Simulation summary

formula & space group & theory & colour CIELAB (L*) & colour CIELAB (a*) & colour CIELAB (b*) & colour CIELAB (C*) \\
\hline
YbSe2 & P4/nmm, #129 & DFT (r2SCAN) & 80 & -5 & 25 & 26 \\
Ba2Zn3Ga5 & P-4m2, #115 & DFT (r2SCAN) & 81 & 0.00 & 2 & 2 \\
Cr2MnGeN & I4/mcm, #140 & DFT (r2SCAN) & 75 & 0.00 & 1 & 1 \\
NiCoSe4 & C2/m, #12 & r2SCAN+rVV10 & 78 & 0.00 & 0.00 & 0.00 \\
La2SnSi2 & Cmmm & DFT (r2SCAN) & 79 & -1 & 9 & 9 \\
Nb5Mn4Fe & P4/mmm & DFT (r2SCAN) & 83 & 0.00 & 1 & 2 \\
AuIn2Se4 & I-4, #82 & r2SCAN+rVV10 & 56 & -7 & -6 & 9 \\
YScGa3 & Cmcm, #63 & DFT (r2SCAN) & 74 & 3 & 8 & 8 \\
Rb2GdIrO6 & Fm-3m, #225 & DFT (r2SCAN) & 68 & -1 & -12 & 12 \\
Sr2Cu2O5 & Pbam, #55 & DFT (r2SCAN) & 75 & -2 & -1 & 3 \\
Pd6SnBi2 & I4mm, #107 & DFT (r2SCAN) & 85 & 0.00 & 4 & 4 \\
Sr2LaFe2O7 & I4/mmm, #139 & r2SCAN+U & 42 & 2 & -11 & 11 \\
MgHfRuPt & F-43m, #216 & DFT (r2SCAN) & 73 & 4 & 6 & 7 \\
Sc11Ru4 & Fm-3m, #225 & DFT (r2SCAN) & 77 & -1 & -1 & 1 \\
Sc3Ag4Al2 & C2/m, #12 & DFT (r2SCAN) & 78 & 2 & 6 & 6 \\
YMgGaGe2 & P3m1, #156 & DFT (r2SCAN) & 74 & 3 & -6 & 7 \\
SrIrGa5 & P4/mmm & DFT (r2SCAN) & 82 & 0.00 & 4 & 4 \\
CaSn2Sb & P4/mmm & r2SCAN+rVV10 & 91 & 0.00 & 3 & 3 \\
TmCu4Ag & F-43m, #216 & DFT (r2SCAN) & 82 & -5 & 6 & 8 \\
LaGaSb2 & C2221, #20 & r2SCAN+rVV10 & 75 & 0.00 & -1 & 1 \\
SrPd6Bi4 & P-6m2 & DFT (r2SCAN) & 76 & 3 & 6 & 7 \\
YNi2In3 & P6/mmm, #191 & DFT (r2SCAN) & 75 & -4 & -1 & 4 \\
Li2MgPd2ZnGa2 & P-4m2, #115 & DFT (r2SCAN) & 84 & 12 & 25 & 28 \\
ZnSc4Se2S & P2/m & DFT (r2SCAN) & 70 & 1 & 7 & 7 \\